Compound	Case	Method	Remark	Result
sphalerite-structure ZnO:Mn (4.17 at.% of cations)	zero pressure, one Zn₄₆Mn₂O₄₈ SQS	r2SCAN+rVV10	not checked against measurements	E − Ewz 16.8 meV per formula unit
Nb_2 on bare Si(100)-p(2×2) with tilted (buckled) dimers	most stable configuration found, no reaction with the surface	rev-vdW-DF2	the same calculation in r2SCAN+rVV10 missed its lab check; may include a change of the surface itself; the intact adatom is only metastable; rests on an intact structure that is metastable against reacting with the surface	island binding energy per atom with respect to well-separated adatoms (> 0 if bound) -0.09 eV; single-atom removal energy, referenced to an isolated adatom on the surface -0.18 eV